Calculations on a CsHgBi(11-20) slab (#194) with RPBE yield a work function φ of 3.3 eV.
Calculations on a CrHf15O32(100) slab (#1) with r²SCAN yield a γ_surf of 1.7 J m⁻².